Ta3AgSi (P4/mbm); DFT-r2SCAN; ρ_calc 12.92 g/cm^3; signed distance to the hull of all other phases (positive above) 331 meV/atom; E_coh 6.34 eV atom⁻¹; DOS at the Fermi level 0.52 per eV per atom
V5Ru2Pt3 (P4/mmm); DFT-r2SCAN; ρ_calc 12.30 g/cm^3; signed distance to the hull of all other phases (positive above) 103 meV/atom; E_coh 5.73 eV atom⁻¹; DOS at the Fermi level 0.78 per eV per atom
Sr8Mo8O23 (I4/mmm); DFT-r2SCAN; ρ_calc 6.08 g/cm^3; signed distance to the hull of all other phases (positive above) 44 meV/atom; E_coh 5.77 eV atom⁻¹; DOS at the Fermi level 0.18 per eV per atom
BCT-ZnO; r2SCAN+rVV10; ρ_calc 5.53 g/cm^3; signed distance to the hull of all other phases (positive above) 38 meV/atom; E_coh 3.89 eV atom⁻¹; vs observed: ZnO (P63mc): cohesive energy = 3.78 eV per atom (printed per chemical bond, four bonds per atom pair); ZnO (zincite, P63mc): density = 5.61 g/cm³
Nb3P4 (C2/m); r2SCAN+rVV10; ρ_calc 6.01 g/cm^3; signed distance to the hull of all other phases (positive above) 31 meV/atom; E_coh 5.88 eV atom⁻¹; DOS at the Fermi level 0.17 per eV per atom
FeScAlCrTe6 (P-1); r2SCAN+rVV10; ρ_calc 5.21 g/cm^3; signed distance to the hull of all other phases (positive above) 32 meV/atom; E_coh 3.77 eV atom⁻¹
Pd3Te2 (R32); r2SCAN+rVV10; ρ_calc 9.02 g/cm^3; E_coh 4.06 eV atom⁻¹; DOS at the Fermi level 0.334 per eV per atom; vs observed: Pd3Te2 (Rh3Te2 type, Cmcm): density = 9.87 g/cm³ (X-ray density, X-ray diffraction)
Na3MoN3 (Pc); SCAN; ρ_calc 3.18 g/cm^3
Nb6CrGa3N2 (R32); DFT-r2SCAN; ρ_calc 8.17 g/cm^3; E_coh 5.72 eV atom⁻¹; DOS at the Fermi level 0.424 per eV per atom
CuSc2O4 (C2/c); r2SCAN+rVV10; ρ_calc 4.27 g/cm^3; signed distance to the hull of all other phases (positive above) 52 meV/atom; E_coh 6.39 eV atom⁻¹
Mg2FeH6 (Fm-3m); DFT-r2SCAN; ρ_calc 2.85 g/cm^3; signed distance to the hull of all other phases (positive above) -132 meV/atom; E_coh 2.78 eV atom⁻¹; vs observed: density = 2.74 g/cm³
MnFe2O4 (P3m1); r2SCAN+U+rVV10; ρ_calc 4.76 g/cm^3; signed distance to the hull of all other phases (positive above) 108 meV/atom; vs observed: MnFe2O4 (spinel, Fd-3m): density = 5 g/cm³ (293 K)